| Formula | Space group | Case | Theory | Result |
|---|---|---|---|---|
| MgCd2Se2Te | Cmc2_1 | - | DFT (r2SCAN) | crystal density 4.943 g cm⁻³; avg. NN distance r_NN 2.649 Å; lattice constant a 4.398 Å; b 22.83 Å; lattice constant c 7.155 Å; mean interatomic distance between cadmium and its 4 nearest neighbouring atoms 2.742 Å |
| BiSeBr | P3m1 | two-dimensional (2D) nanosheet, 4-layer | r2SCAN+D3(BJ) | effective mass of electrons 0.29 m₀ |